Computed values

r²SCAN+rVV10 gives C4H7ClN2Na2O4S [Imma] an energy above hull of 73 meV/atom, a cohesive energy of 4.44 eV/atom and a density of 1.85 g/cm³. DFT-r2SCAN predicts that MnIr6In5 [Cmmm] has a site moments (Mn) of 4.06 μB.